Simulation summary

compound, space group, case, method, result
WMoGeSi3, Amm2, under uniaxial strain of +1% in the [100] direction, DFT (PBE), longest Mo bond length in the first coordination shell 2.663 Å; average strain perpendicular to the loading direction -0.138 %
WMo7Ir5Pt3, Pm, under uniaxial strain of -1% in the [001] direction, DFT (PBEsol), longest Mo bond length in the first coordination shell 2.861 Å; average strain perpendicular to the loading direction 0.273 %
MoTaAs3, C2/m, under uniaxial strain of -1% in the [100] direction, DFT (PBE), longest Mo bond length in the first coordination shell 2.628 Å; average strain perpendicular to the loading direction 0.306 %
HfW3Mo2N6, C2/m, under 6 GPa, DFT (PBE), longest Mo bond length in the first coordination shell 2.260 Å; ΔV/V -1.694 %
WMoS4, Pm, "biaxial ε∥ = +0.75%, (001) plane", PBE+D3(BJ), longest Mo bond length in the first coordination shell 2.413 Å; strain along the (001) plane normal -0.371 %
W3MoSi8, C2/m, "biaxial ε∥ = +1.5%, (001) plane", DFT (PBEsol), longest Mo bond length in the first coordination shell 2.643 Å; strain along the (001) plane normal -0.559 %
Ti2MoFe, P2/m, under uniaxial strain of -2% in the [001] direction, DFT (PBE), longest Mo bond length in the first coordination shell 3.099 Å; average strain perpendicular to the loading direction 0.640 %
WMoS3Te, Imm2, "biaxial ε∥ = -2.25%, (010) plane", PBE+D3(BJ), longest Mo bond length in the first coordination shell 2.403 Å; strain along the (010) plane normal 0.908 %
WMoO6, Imma, under uniaxial strain of +0.5% in the [010] direction, r2SCAN meta-GGA, longest Mo bond length in the first coordination shell 1.905 Å; average strain perpendicular to the loading direction -0.118 %
W3Mo2, Fmmm, "biaxial ε∥ = -2%, (001) plane", DFT (PBEsol), longest Mo bond length in the first coordination shell 2.736 Å; strain along the (001) plane normal 1.762 %
Sn2WMoS8, Pmm2, -, PBE+D3(BJ), longest Mo bond length in the first coordination shell 2.428 Å
WMo2Si6, C222, -3% uniaxial strain along [010], DFT (PBEsol), longest Mo bond length in the first coordination shell 2.653 Å; average strain perpendicular to the loading direction 0.573 %
WMoSi4, C2/m, "biaxial ε∥ = -4.5%, (001) plane", DFT (PBEsol), longest Mo bond length in the first coordination shell 2.586 Å; strain along the (001) plane normal 2.582 %
WMoSTe2Se, Pmn21, +3.6% biaxial strain in the (010) plane, PBE+D3(BJ), longest Mo bond length in the first coordination shell 2.740 Å; strain along the (010) plane normal -1.567 %
W2MoO9, Cmmm, "biaxial ε∥ = +0.8%, (001) plane", DFT (PBEsol), longest Mo bond length in the first coordination shell 1.910 Å; strain along the (001) plane normal -0.089 %
Zr2TiMoS8, P2/m, under uniaxial strain of -1% in the [100] direction, rev-vdW-DF2, longest Mo bond length in the first coordination shell 2.462 Å; average strain perpendicular to the loading direction 0.188 %